Crystal; Case; Method; Ta–O coordination distance for the bound carboxyl group [Å]; Length of the shortest Ta–OH bond [Å]; Longest Ta–O(hydroxide) bond length [Å]
[Ta(C5H9NO2)(OH)5] in aqueous solution; "octahedral, singlet, ligand bound by 1 carboxyl O, protonated at amine N; ligand, in any protonation state: L-prolinate"; B3LYP-D4/C-PCM with no outer waters; 2.213; 1.951; 2.006